Within rev-vdW-DF2, CdI2-type SiS2 ([0001]–[11-20] shear strain: +6.75%) (remark: doubtful) is found to have an orientationally averaged effective hole mass (harmonic average) of 0.642 m_e.
YAl3B2N6 (P3m1) (P = 10 GPa) was studied in PBEsol, where its orientationally averaged effective hole mass (harmonic average) equals 0.743 m_e.